Computed values

crystal  space group  system  functional  shortest O–O distance [Å]
triclinic Sc6Y6ON11  P-1, No. 2  two dopants in close proximity  DFT (r2SCAN)  3.191
Ga3B15P16O2  Cm  middle pair  DFT (r2SCAN)  4.969